First-principles data

MoNi3(10-10) slab (space group P6_3/mmc, #194), 13.0 Å thin film by HSE06 hybrid DFT → WF 4.64 eV